Calculated properties

Q: What does transition-state theory on r2SCAN+rVV10 give for the reaction [C2H5O]* + HfCl4 → Cl* + [C2H5O]HfCl3 at a full inhibitor layer of ethanol (bound by EtOH → C2H5O* + ½ H2; 6.7 per nm²), less one molecule per cell, on bare W(110) (1.48 nm² cell, gas at 10 Pa) (remark: not checked against measurements; from a constrained structure, not a true saddle; the reference layer relaxed to a lower form; the top may be a constrained point on the way into the layer; with estimated vibrations)?
A: The log10 of the prefactor of the reaction from the adsorbed state in s⁻¹ (250 °C) is 11.3.

Q: What does transition-state theory on optB88-vdW//r2SCAN+rVV10 give for MoCl5 adsorbed on Si(100)-(2×1), with one NH2 and one H on each dimer, and every NH2 on the same side of the row (1.18 nm² cell) (remark: not checked against measurements; includes a rearrangement of the surface; the adsorbed molecule has a nearly broken bond)?
A: The Arrhenius activation energy of molecular desorption (250 °C) is 1.66 eV, the log10 of the rate constant of molecular desorption in s⁻¹ (150 °C) is -2.0, the log10 of the rate constant of molecular desorption in s⁻¹ (250 °C) is 1.8, the log10 of the rate constant of molecular desorption in s⁻¹ (350 °C) is 4.4 and the log10 of the rate constant of molecular desorption in s⁻¹ (450 °C) is 6.2.

Task: estimate the transition-state theory on r2SCAN+rVV10 result for the reaction Hf(NEtMe)4 → HfC12H32N4(H)* (in which the surface's O-H bond parts, with what it took from the surface in brackets; Hf(NEtMe)4 = tetrakis(ethylmethylamido)hafnium) at a full inhibitor layer of butanethiol (bound by BuSH + OH* → C4H9S* + H2O; 3.3 per nm²), less one molecule per cell, on amorphous HfO2 with 6.7×10¹⁴ OH/cm² (1.19 nm² surface unit cell, gas-phase pressure of 10 Pa) (remark: not checked against measurements; from a constrained structure, not a true saddle; one patch of a glass that a learned potential made; the product can fall back, so it assumes a further step that takes 1 s; with estimated vibrations).
Answer: log10 of the net rate per site in s⁻¹, ignoring competing reactions (150 °C) 0.4, log10 of the net rate per site in s⁻¹, ignoring competing reactions (250 °C) -3.2 and log10 of the net rate per site in s⁻¹, ignoring competing reactions (350 °C) -5.6

Task: estimate the transition-state theory on r2SCAN+rVV10 result for the reaction [C8H17S]* + Ru(tmm)(CO)3 → [C8H17S]Ru(tmm)(CO)2* + CO (Ru(tmm)(CO)3 = tricarbonyl(trimethylenemethane)ruthenium) at a full inhibitor layer of 1-octanethiol (bound by OctSH → C8H17S* + ½ H2; 5.7 per nm²) on bare ruthenium(0001) (1.57 nm² surface unit cell, gas-phase pressure of 10 Pa) (remark: not checked against measurements; from a constrained structure, not a true saddle; the final products' energy is unknown; with estimated vibrations).
Answer: log10 of the net rate per site in s⁻¹, ignoring competing reactions (150 °C) -37.1, log10 of the net rate per site in s⁻¹, ignoring competing reactions (250 °C) -30.3 and log10 of the net rate per site in s⁻¹, ignoring competing reactions (350 °C) -25.6

Q: What does transition-state theory on optB88-vdW//r2SCAN+rVV10 give for bis(cyclopentadienyl)ruthenium adsorbed on α-cristobalite SiO2(101) surface with a single-silanol density of 4.9 nm⁻² (1.63 nm² surface unit cell, gas-phase pressure of 10 Pa) (remark: not checked against measurements)?
A: The log10 of the equilibrium fractional coverage by the intact molecule, ignoring reactions (250 °C) is -4.6.

Task: estimate the transition-state theory on r2SCAN+rVV10 result for the reaction [C4H9S]* + TiBr4 → Br* + [C4H9S]TiBr3 at a full inhibitor layer of butanethiol (bound by BuSH → C4H9S* + ½ H2; 6.1 per nm²), less one molecule per cell, on bare Cu(111) (1.48 nm² cell, gas at 10 Pa) (remark: not checked against measurements; from a constrained structure, not a true saddle; the top may be a constrained point on the way into the layer; with estimated vibrations).
Answer: Arrhenius activation energy of the reaction from the adsorbed state (400 °C) 1.05 eV, log10 of the prefactor of the reaction from the adsorbed state in s⁻¹ (400 °C) 13.1, log10 of the rate constant of the reaction from the adsorbed state in s⁻¹ (400 °C) 5.2 and log10 of the reaction probability per collision (400 °C) -6.3

Q: What does transition-state theory on optB88-vdW//r2SCAN+rVV10 give for the reaction GaMe3 → GaMe2* + Me* (GaMe3 = trimethylgallium) at a full inhibitor layer of aniline (bound by aniline → C6H6N* + ½ H2; 4.5 per nm²) on bare TiN(100) surface (1.78 nm² surface unit cell, gas-phase pressure of 10 Pa) (remark: not checked against measurements; from a constrained structure, not a true saddle; with estimated vibrations)?
A: The log10 of the rate constant of the reaction from the adsorbed state in s⁻¹ (250 °C) is -12.0.

Task: estimate the transition-state theory on optB88-vdW//r2SCAN+rVV10 result for the reaction C10H23OSi* + H2 → C10H24OSi + H* at a full inhibitor layer of (dimethylamino)dimethyl(octyl)silane (bound by SiMe2(nOct)(NMe2) + H* → SiC10H23* + C2H7N; 2.7 per nm²) on amorphous Al2O3 with 7.2 OH per nm² (1.11 nm² cell, gas at 10 Pa) (remark: r2SCAN+rVV10 missed its lab check on layers' densities and losses; one patch of a glass that a learned potential made; the slab has a lower form).
Answer: Arrhenius activation energy of desorption of the gaseous product (250 °C) 1.36 eV and log10 of the rate constant of desorption of the gaseous product in s⁻¹ (250 °C) 7.9

Q: What does r2SCAN+rVV10 give for the reaction Mo(cht)(CO)3 → Mo(cht)(CO)2* + CO* (Mo(cht)(CO)3 = tricarbonyl(cycloheptatriene)molybdenum) on bare Co(0001) (0.84 nm² cell)?
A: The Bader charge of the reacting Co atom at the transition state is 0.12 e, the Bader charge of the reacting Mo atom at the transition state is 1.26 e and the Bader charge of the reacting C atom at the transition state is 0.50 e.

Task: estimate the transition-state theory on optB88-vdW//r2SCAN+rVV10 result for the reaction C5H13O3Si* + H2 → C5H14O3Si + H* at a full inhibitor layer of trimethoxy(propyl)silane (bound by Si(nPr)(OMe)3 + H* → SiC5H13O2* + CH4O; 2.0 per nm²) on amorphous WO3 with 4.1 OH per nm² (a model of tungsten's native oxide) (1.46 nm² cell, gas at 10 Pa) (remark: r2SCAN+rVV10 missed its lab check on layers' densities and losses; one patch of a glass that a learned potential made; the adsorbed and transition states count from slightly different forms of the surface; the reference surface relaxed to a lower form).
Answer: log10 of the net rate per site in s⁻¹, ignoring competing reactions (150 °C) -22.3, log10 of the net rate per site in s⁻¹, ignoring competing reactions (250 °C) -17.6, log10 of the net rate per site in s⁻¹, ignoring competing reactions (350 °C) -14.4 and log10 of the net rate per site in s⁻¹, ignoring competing reactions (450 °C) -12.1

Task: estimate the transition-state theory on HSE06-D3(BJ)//r2SCAN+rVV10 result for H2 adsorbed on amorphous Ta2O5 with an OH density of 4.7 nm⁻² and an adsorbed O-Ru(cymene)(chd·H)* left by O-H* + Ru(cymene)(chd) (cell footprint 1.27 nm²) (remark: not checked against measurements; one patch of a glass that a learned potential made; the slab has a lower form).
Answer: Arrhenius activation energy of molecular desorption (250 °C) 0.06 eV, log10 of the rate constant of molecular desorption in s⁻¹ (150 °C) 12.7, log10 of the rate constant of molecular desorption in s⁻¹ (250 °C) 12.9, log10 of the rate constant of molecular desorption in s⁻¹ (350 °C) 12.9 and log10 of the rate constant of molecular desorption in s⁻¹ (450 °C) 13.0

Q: What does transition-state theory on HSE06-D3(BJ)//r2SCAN+rVV10 give for MoCl5 adsorbed on a full inhibitor layer of phenol (bound by phenol → C6H5O* + H*; 1.7 per nm²), less one molecule per cell, on amorphous Si3N4 with surface densities of 4.3 NH2 and 4.3 NH per nm² (cell footprint 1.16 nm²) (remark: not checked against measurements; its electronic state is in doubt; one patch of a glass that a learned potential made; the slab has a lower form; with estimated vibrations)?
A: The Arrhenius activation energy of molecular desorption (400 °C) is 1.68 eV, the log10 of the rate constant of molecular desorption in s⁻¹ (250 °C) is 3.1, the log10 of the rate constant of molecular desorption in s⁻¹ (400 °C) is 6.7 and the log10 of the rate constant of molecular desorption in s⁻¹ (550 °C) is 9.0.